{"compound": "amorphous InGaZnO4 with a low mass density of 5.24 g cm⁻³", "system": "O atom (bonded to 1 In, 1 Ga and 1 Zn; 3.04 Å from the defect) at an O vacancy (charge 0; the missing O was bonded to 1 In and 2 Zn; nearest metals In at 1.7 Å, Zn at 1.7 Å, Zn at 2.9 Å, Ga at 3.1 Å and Ga at 3.3 Å)", "method": "r2SCAN", "remark": "not checked against measurements; a learned potential made the glass; with the core hole its sign may differ", "initial-state O 1s binding-energy shift (relative to its element's mean in the defect-free film) [eV]": -0.29, "initial-state O 1s binding-energy shift (relative to the same atom without the defect) [eV]": -0.22}
{"compound": "amorphous mixed oxide of indium, gallium and zinc in the atomic proportions 3:1:2", "system": "O atom (bonded to 2 In and 1 Ga; 2.73 Å from the defect) at interstitial H (charge -1; as H on metal; nearest metals Zn at 1.7 Å, Ga at 1.8 Å, In at 2.6 Å, Ga at 3.2 Å and Zn at 3.2 Å)", "method": "r2SCAN", "remark": "not checked against measurements; a learned potential made the glass; usually not the lowest form at this charge; without the cell's charged background, about 0.2 eV higher per unit of positive charge; with the core hole its sign may differ", "initial-state O 1s binding-energy shift (relative to its element's mean in the defect-free film) [eV]": 0.43, "initial-state O 1s binding-energy shift (relative to the same atom without the defect) [eV]": -0.20}
{"compound": "amorphous mixed oxide of indium, gallium and zinc in the atomic proportions 2:2:1", "system": "O atom (bonded to 1 In and 2 Ga; 3.20 Å from the defect) at interstitial H (charge +1; as a hydroxyl; nearest metals Ga at 2.3 Å, Ga at 2.5 Å, Ga at 2.6 Å, In at 2.7 Å and In at 3.5 Å)", "method": "r2SCAN", "remark": "not checked against measurements; a learned potential made the glass; includes a lasting rearrangement of the glass; without the cell's charged background, about 0.2 eV higher per unit of positive charge; with the core hole its sign may differ", "initial-state O 1s binding-energy shift (relative to its element's mean in the defect-free film) [eV]": -0.13, "initial-state O 1s binding-energy shift (relative to the same atom without the defect) [eV]": 0.16}
{"compound": "amorphous In-Ga-Zn oxide (In:Ga:Zn = 2:1:2)", "system": "O atom (bonded to 2 In, 1 Ga and 1 Zn; 2.68 Å from the defect) at an O vacancy holding one H (charge -1; as H on metal; the missing O was bonded to 2 In and 2 Zn; nearest metals Zn at 2.0 Å, In at 2.1 Å, In at 2.3 Å, Zn at 2.4 Å and Ga at 2.7 Å)", "method": "r2SCAN", "remark": "not checked against measurements; a learned potential made the glass; it may ionize in a larger cell; metals trap two of the electrons, and in HSE06 such forms are almost never as stable as charge +1; without the cell's charged background, about 0.2 eV higher per unit of positive charge; with the core hole its sign may differ", "initial-state O 1s binding-energy shift (relative to its element's mean in the defect-free film) [eV]": 0.12, "initial-state O 1s binding-energy shift (relative to the same atom without the defect) [eV]": 0.06}
{"compound": "amorphous Ga2O3", "system": "O atom (bonded to 2 Ga; 3.69 Å from the defect) at interstitial H (charge -1; as a hydroxyl; nearest metals Ga at 2.4 Å, Ga at 2.5 Å, Ga at 2.5 Å, Ga at 2.6 Å and Ga at 2.7 Å)", "method": "r2SCAN", "remark": "not checked against measurements; a learned potential made the glass; metals trap two of the electrons, and in HSE06 such forms are almost never as stable as charge +1; includes a lasting rearrangement of the glass; without the cell's charged background, about 0.2 eV higher per unit of positive charge; with the core hole its sign may differ", "initial-state O 1s binding-energy shift (relative to its element's mean in the defect-free film) [eV]": -0.98, "initial-state O 1s binding-energy shift (relative to the same atom without the defect) [eV]": 0.10}
{"compound": "amorphous mixed oxide of indium, gallium and zinc in the atomic proportions 1:2:1", "system": "O atom (neighbours Ga at 1.89 Å (which has 4 O), Ga at 1.93 Å (5 O), Zn at 2.15 Å (4 O), Zn at 2.22 Å (4 O); 2.39 Å from the defect) at interstitial H (charge -1; as H on metal; nearest metals Ga at 1.6 Å, Zn at 2.1 Å, Ga at 2.7 Å, Ga at 3.1 Å and Ga at 3.2 Å)", "method": "r2SCAN", "remark": "not checked against measurements; a learned potential made the glass; usually not the lowest form at this charge; includes a lasting rearrangement of the glass; without the cell's charged background, about 0.2 eV higher per unit of positive charge; with the core hole its sign may differ", "initial-state O 1s binding-energy shift (relative to its element's mean in the defect-free film) [eV]": 0.50, "initial-state O 1s binding-energy shift (relative to the same atom without the defect) [eV]": 0.43}
{"compound": "amorphous In-Ga-Zn oxide (In:Ga:Zn = 2:1:1)", "system": "O atom (bonded to 2 In and 1 Ga; 2.77 Å from the defect) at interstitial H (charge -1; as H on metal; nearest metals Zn at 1.6 Å, In at 2.1 Å, Ga at 2.7 Å, Zn at 2.8 Å and In at 3.2 Å)", "method": "r2SCAN", "remark": "not checked against measurements; a learned potential made the glass; usually not the lowest form at this charge; without the cell's charged background, about 0.2 eV higher per unit of positive charge; with the core hole its sign may differ", "initial-state O 1s binding-energy shift (relative to its element's mean in the defect-free film) [eV]": -0.21, "initial-state O 1s binding-energy shift (relative to the same atom without the defect) [eV]": 0.06}
{"compound": "amorphous mixed oxide of indium, gallium and zinc in the atomic proportions 1:3:2", "system": "O atom (bonded to 1 In and 2 Ga; 3.20 Å from the defect) at interstitial H (charge -1; as a hydroxyl; nearest metals Ga at 2.4 Å, Ga at 2.5 Å, Ga at 2.5 Å, Ga at 2.7 Å and In at 3.3 Å)", "method": "r2SCAN", "remark": "not checked against measurements; a learned potential made the glass; it may ionize in a larger cell; metals trap two of the electrons, and in HSE06 such forms are almost never as stable as charge +1; without the cell's charged background, about 0.2 eV higher per unit of positive charge; with the core hole its sign may differ", "initial-state O 1s binding-energy shift (relative to its element's mean in the defect-free film) [eV]": 0.18, "initial-state O 1s binding-energy shift (relative to the same atom without the defect) [eV]": 0.13}